Simulation summary

We ran RPBE//r2SCAN+rVV10 on the ligand transfer F* + Al(CH3)3 → CH3* + AlF(CH3)2, which hands CH3 to a top Hf atom (originally bonded to 5 F and 3 O) on fluorine-terminated m-HfO2(-111) with a F surface density of 18.3 nm⁻² (1.31 nm² cell) (remark: r2SCAN+rVV10 missed its lab check on barriers; a higher saddle may lie on the way; a more strongly bound state lies off this path; the starting site has a lower form; the surface is metastable, as it has a lower form) and found that its overall barrier (largest rise from any state to a later one, desorption included) is 1.17 eV.